Simulation summary

1. FePdAl2 [P4/mmm], (110) surface, 4.1 Å film: BEEF-vdW magnetic moment per atom 0.62 μ_B/atom
2. MoRu$_2$Co(11$\bar{2}$0) surface [No. 187], 4.0 Å slab: DFT (r2SCAN) magnetic moment per atom 0.61 μ_B/atom
3. Co$_3$Si(100) surface [No. 63], 9.3 Å slab: DFT (PBEsol) magnetic moment per atom 0.76 μ_B/atom
4. FeCo$_3$Ni$_4$(11$\bar{2}$0) surface [No. 160], 4.9 Å slab: DFT (PBEsol) magnetic moment per atom 1.38 μ_B/atom
5. Fe$_{13}$CoIr$_2$ [No. 123]: DFT (LDA) magnetic moment per atom 2.19 μ_B/atom
6. Cs$_4$IrO$_4$ [No. 12]: r²SCAN-L magnetic moment per atom 0.33 μ_B/atom
7. MnCu$_3$Te$_4$ [No. 215]: DFT (PBEsol) magnetic moment per atom 0.27 μ_B/atom
8. La3CrO [Pm-3m]: DFT (LDA) magnetic moment per atom 0.72 μ_B/atom